When a shorted metal-ferroelectric-metal structure of Pca2_1 Hf$_{0.5}$Zr$_{0.5}$O$_2$(001) with N-terminated TiN(111) as top and bottom electrodes (8 cation planes thick, ordered alloy, rock-salt TiN strained to fit the film, abrupt single-domain model, polarization counted from cubic fluorite, with 1 O removed for each outermost cation at its top interface, polarized toward the top interface) is calculated with PBEsol with a finer k-mesh on r²SCAN+rVV10 geometries (remark: the same calculation in HSE06 missed its lab check; an electrode reconstructed), the Φ$_n$ (P pointing away from the interface) is 1.26 eV, the electron barrier height for polarization directed toward the interface is 0.50 eV, the hole injection barrier at the electrode from which the polarization points away is 2.73 eV and the depth of the valence-band maximum below the electrode Fermi level (P toward the interface) is 3.49 eV.